When hexagonal IrAl3 [P6_3/mmc] (structure type Na3As, shear plane (0001), shear direction [-12-10], other σij = 0) is calculated with r²SCAN, the d(Ir–Al) of the most stretched bond at shear strain γ = 0% is 2.793 angstrom, the d(Ir–Al) of the most stretched bond at shear strain γ = 1.4% is 2.809 angstrom, the d(Ir–Al) of the most stretched bond at shear strain γ = 3.5% is 2.834 angstrom, the d(Ir–Al) of the most stretched bond at shear strain γ = 7% is 2.881 angstrom, the d(Ir–Al) of the most stretched bond at shear strain γ = 10.5% is 2.934 angstrom and the d(Ir–Al) of the most stretched bond at shear strain γ = 14% is 2.991 angstrom.